a shorted capacitor of tetragonal (P4mm) BaTiO3 (001) between RuO2-ended SrRuO3(001) electrodes, 25 cation planes thick, ending in BaO, cubic perovskite SrRuO3 strained to fit the film, abrupt single-domain model
functional: RPBE on r2SCAN+rVV10 geometries
remark: the same calculation in HSE06 missed its lab check; sensitive to spin; a band edge is near the Fermi level in r2SCAN+rVV10, so carriers may spill into the film
electron barrier height for polarization directed away from the interface: 0.91 eV
electron barrier height for polarization directed toward the interface: 0.07 eV
hole barrier height for polarization directed away from the interface: 0.98 eV
depth of the valence-band maximum below the electrode Fermi level (P toward the interface): 1.82 eV